First-principles data

W2Co3Be [P63/mmc] by DFT-r2SCAN -> E$_{f}$ 0.00 eV atom⁻¹
FePtGa [#194] by DFT-r2SCAN -> E$_{f}$ -0.39 eV atom⁻¹
Ti$_{2}$Mn$_{3}$Al [#194] by DFT-PBEsol -> E$_{f}$ -0.30 eV atom⁻¹
NaAgXeO$_{2}$ [#14] by DFT-r2SCAN -> E$_{f}$ -0.58 eV atom⁻¹
SrAu [Pm-3m] by r2SCAN+rVV10 -> E$_{f}$ -0.73 eV atom⁻¹
Hf$_{3}$TiN [#12] by DFT-r2SCAN -> E$_{f}$ -0.78 eV atom⁻¹
W$_{2}$NiCu [#147] by DFT-r2SCAN -> E$_{f}$ 0.05 eV atom⁻¹
BaMnNbO$_{5}$ [#2] by r2SCAN+U -> E$_{f}$ -2.85 eV atom⁻¹